Computed values

MgAl2GeN4 (I-42m); DFT-HSE06; mean atomic volume 11.0 Å³ per atom